HSE06 gives HgCd3Zn2O6 in #1 (remark: doubtful: it includes the strain energy of another functional's geometry) a formation energy referenced to the Cc phases of ZnCd2O3 and ZnHg2O3 of -1.132 meV/atom.